orthorhombic ordered Ba0.5Sr1.5Si in No. 26 by r²SCAN => rms displacement along one axis at 298 K (Ba) 0.132 Å, rms displacement along one axis at 298 K (Sr) 0.130 Å, rms displacement along one axis at 298 K (Si) 0.121 Å